{"formula": "monoclinic hafnium oxide", "sg": "#14", "case": "Li-on-Hf substitution (LiHf), net spin 1 μB at charge 0 and 0 μB at charge -1", "xc": "HSE06", "remark": "the host also self-traps holes; from an extrapolated curve; such barriers missed their lab check, and real ones can be far lower", "Eb,p (classical, CC diagram, q = -1 before capture) [eV]": 0.00, "Marcus hole-capture barrier, q = -1 [eV]": 0.00}